Computed values

## GdSeO3Cl (Pnma, orthorhombic), F incorporated on the O sublattice (2-fold site), 1 out of 12
r2SCANh results
calculated E_gap (HOMO-LUMO): 2.196 eV
net magnetic moment of the simulation cell (spin only): 27 μ_B
highest spin magnetic moment among all atomic sites: 6.936 μ_B

## Y2CuS2Te2O14 (P-1, triclinic), Se incorporated on the S sublattice, 1 out of 6
HISS results
calculated E_gap (HOMO-LUMO): 5.186 eV
net magnetic moment of the simulation cell (spin only): 3 μ_B
highest spin magnetic moment among all atomic sites: 0.800 μ_B

## In2Al4As3Sb3 (P3m1)
LDA results
calculated E_gap (HOMO-LUMO): 0.000 eV

## GaAl3B2P6 (C2), Ge substituting for P (next to 2 Al and 2 B), 1 in 18
HSE06 results
calculated E_gap (HOMO-LUMO): 0.429 eV
net magnetic moment of the simulation cell (spin only): 1 μ_B
highest spin magnetic moment among all atomic sites: 0.153 μ_B

## Mg3BN3 (P63/m, hexagonal), neutral interstitial B, supercell of 28 atoms
rMS-RPBEl results
calculated E_gap (HOMO-LUMO): 0.172 eV

## ordered Cd0.5Hg0.5S0.625Te0.375 (Pm, monoclinic)
r2SCAN+D4 results
calculated E_gap (HOMO-LUMO): 0.000 eV

## Y15PbN16 (Im-3m)
r²SCAN results
calculated E_gap (HOMO-LUMO): 0.000 eV

## LuF3 (Pm-3m, cubic), neutral Cu interstitial, supercell of 32 atoms
r²SCAN results
calculated E_gap (HOMO-LUMO): 0.974 eV

## Sn4PtS8Se2 (Cm, monoclinic), Sb incorporated on the Se sublattice (site 2 of 2), 1 out of 4
vdW-DF-cx results
calculated E_gap (HOMO-LUMO): 0.000 eV

## In3P2Sb (P3m1, trigonal), neutral interstitial P, supercell of 48 atoms
r2SCAN+D4 results
remark: doubtful: the moment doesn't fit the electron count, so bands are partly filled on this k-mesh
calculated E_gap (HOMO-LUMO): 0.000 eV

## ordered InP0.6As0.4 (C2, monoclinic), Pb incorporated on the In sublattice (site 3 of 3), 1 out of 20
AM05 results
calculated E_gap (HOMO-LUMO): 0.000 eV

## ScZrRuIn (P4mm, tetragonal), Hf incorporated on the Sc sublattice, 1 out of 8
PBEsol results
calculated E_gap (HOMO-LUMO): 0.000 eV

## AlB2N3 (P63mc, hexagonal), Si incorporated on the Al sublattice, doped with 25% silicon
r2SCAN0 results
calculated E_gap (HOMO-LUMO): 2.143 eV
net magnetic moment of the simulation cell (spin only): 1 μ_B
highest spin magnetic moment among all atomic sites: 0.151 μ_B

## CdZnO2 (P3m1), neutral O vacancy (site 4 of 6), 36-atom cell
PBEsol results
calculated E_gap (HOMO-LUMO): 0.000 eV

## 413 MAX phase Ti4AlN3, Sb incorporated on the Al sublattice, doped with 16.7% antimony
r²SCAN results
calculated E_gap (HOMO-LUMO): 0.000 eV

## In3PAsSb (Pm, monoclinic), S incorporated on the As sublattice (site 1 of 2), 1 out of 4
HSE06 results
calculated E_gap (HOMO-LUMO): 0.000 eV